DFT results

Within r2SCAN ΔSCF on r2SCAN+rVV10 geometries, a surface Ti atom (bonded to 5 N, and to Cl of the adsorbate; 0.1 Å below the adsorbate-free surface's top heavy atom; one of 5 alike) beside the adsorbed product of the step SiCl3* → SiCl2* + Cl* (earlier: Si2Cl6 dissociates at its bond to SiCl3; SiCl3 = trichlorosilyl) on bare TiN (100) substrate (adsorbed at an areal density of 0.86/nm²) (remark: its lab check passed, but had no case like this; the program warned about the relaxation's electronic state; the product may have lower forms) is found to have a Ti 2p3/2 BE shift from the substrate signal of 0.16 eV, a ΔBE_initial(Ti 2p3/2) vs. substrate peak of 0.25 eV and a final-state component of the Ti 2p3/2 CLS (referenced to the substrate line) of -0.09 eV.